Q: What does rev-vdW-DF2 give for an ordered monolayer of the thiol C4H10S (R-SH → RS* + H*, R = butyl, H* on a surface anion) on bare tetragonal SrTiO3(001), TiO2-ended (grafting density 4.95 molecules/nm², 3 per simulation cell) (remark: not checked against measurements; protons moved, so the layer isn't quite the equation's product)?
A: The SAM formation energy per molecule vs the unfunctionalized surface and gas-phase precursor (negative if exothermic) is -1.32 eV and the areal reaction energy ΔE/A (uncoated surface and gas as reference, ΔE < 0 favorable) is -6.6 eV/nm².

Q: What does DFT-r2SCAN give for the point defect Ti_Si in sinoite (disilicon dinitride oxide) (total spin moment of 2 μB in the -2 charge state and 1 μB in the -3 charge state, with a metastable structure in the -2 charge state) (remark: one charge is never the lowest (negative U); a lower electronic state was found; such values missed their lab check)?
A: The reorganisation energy λ for q = -2, starting at the q = -3 equilibrium geometry is 1.00 eV, the Huang–Rhys factor in charge state -2, starting from the geometry of charge state -3 is 17, the energy of the effective phonon mode at charge -2, 1D configuration coordinate for the -2/-3 transition is 49 meV, the reorganisation energy λ for q = -3, starting at the q = -2 equilibrium geometry is 1.17 eV, the Huang–Rhys factor in charge state -3, starting from the geometry of charge state -2 is 18 and the energy of the effective phonon mode at charge -3, 1D configuration coordinate for the -2/-3 transition is 57 meV.

Q: What does ωB97M-V/SMD//B3LYP-D4 give for the second saddle point on the aqueous H2O2 oxidation pathway of the In-As bond of InCl2(H2O)-AsH2, a cluster model of InAs (3 further explicit waters, etchant at 1 mol/L, multistep oxidation; at this point: In-As breaks)?
A: The In-As Wiberg bond order (bond to the leaving group) is 0.22, the IAO atomic charge at the In centre is 1.26 e and the IAO partial charge of the leaving arsenic atom is 0.63 e.

Task: estimate the r²SCAN+rVV10//rev-vdW-DF2 result for the reaction Ir(hfac)(CO)2(g) + HCOOH(g) → Ir(s) + 2 CF3CHO(g) + 4 CO(g) + 1/2 H2(g) (hfac: hexafluoroacetylacetonate) (remark: this method missed its lab check, putting depositions too far uphill).
Answer: reaction energy (electronic) 4.85 eV, ΔG at 200 °C with each gas at 1 bar 0.90 eV, ΔG at 300 °C with each gas at 1 bar 0.18 eV and ΔG at 400 °C with each gas at 1 bar -0.54 eV

Q: What does PBEsol on r²SCAN geometries give for the point defect Y_Ta in tantalum heminitride (space group P-31m) (chemical potentials bounded by the elemental phases or spontaneous vacancy formation, competing compounds not considered) (remark: not checked against measurements)?
A: The dissolution energy of Y from bulk Y (Ta-rich) is 0.51 eV and the dissolution energy of Y from bulk Y (N-rich) is -1.08 eV.

Q: What does HSE06+rVV10 on r²SCAN+rVV10 geometries give for one Nb atom on free-standing monolayer 1H-WSe2 with O in place of one Se of the upper face (remark: the same calculation in r2SCAN+rVV10 missed its lab check; at its deepest site the atom has taken the place of one W, which it pushed off; a lower state that displaces an atom of the sheet isn't counted)?
A: The E_bind at the most favourable binding site, free-atom reference, positive when bound is 3.12 eV and the energy change from an adatom on the pristine sheet to the most stable site is -1.36 eV.

Q: What does r²SCAN molecular dynamics give for the recoil ejection of WCl2 from the surface of initially bare W(110), then modified (added Cl: 7.1 per nm²) (kick along the outward normal to the group WCl2 as a whole with ligands that it shared with its neighbours, which has 10 W-W and 4 Cl-W bonds to the surface and whose W lies 1.93 Å below the highest atom, 0.85 nm² cell at 0 K, one trajectory after a recoil of 11.87 eV)?
A: The PE gain (t = 207.97 fs) is 9.89 eV and the PE gain (t = 283.88 fs) is 10.17 eV.

Q: What does DFT-HSE06 give for H interstitial in amorphous In-Sn-O (In:Sn = 5:1) (S6 (155-atom structural model)) (remark: a learned potential made the glass; not checked against measurements; the RPA puts such levels lower in energy)?
A: The level depth EC − ε(+1/-1) with each charge at its own most stable site (charge -1 limited to the hydride form) is -1.56 eV and the depth of the thermodynamic transition level ε(+1/-1) below the CBM, using the most stable site for each charge is -1.35 eV.